Computed values

WC-type NbN was studied in DFT-r2SCAN (remark: without LO-TO splitting), where its ω$_{max}$(Γ) equals 534 cm^-1. Within PBE+D3(BJ), LiInO$_2$ (R$\bar{3}$m) (+1.5% uniaxial strain along [0001]) (remark: without LO-TO splitting) is found to have an ω$_{max}$(Γ) of 476 cm^-1. SiPI (Ima2) was studied in PET-MAD-S 1.6+D3(BJ) (machine-learned potential) (remark: doubtful: it relaxed to a cell whose proportions differ from the given one's by over 8%; without LO-TO splitting), where its ω$_{max}$(Γ) equals 597 cm^-1. NbWC (P3m1) was studied in SevenNet-l3i5 (machine-learned potential) (remark: without LO-TO splitting), where its ω$_{max}$(Γ) equals 523 cm^-1. Cd$_4$Zn$_2$S$_3$Se$_3$ (P3m1) was studied in PET-OMat-S (machine-learned potential) (remark: without LO-TO splitting), where its ω$_{max}$(Γ) equals 299 cm^-1. fluorite-type CoSi$_2$ (Fm$\bar{3}$m) (at 3 GPa) was studied in SCAN (remark: without LO-TO splitting), where its ω$_{max}$(Γ) equals 357 cm^-1. Within MACE-MPA-0 (machine-learned potential), GaInO$_3$ (P6$_3$/mmc) (on the lattice of ScInO3) (remark: without LO-TO splitting) is found to have an ω$_{max}$(Γ) of 526 cm^-1. Within MACE-MPA-0 (machine-learned potential), Hf3Zr2O10 (I4/mmm) (remark: without LO-TO splitting) is found to have an ω$_{max}$(Γ) of 692 cm^-1.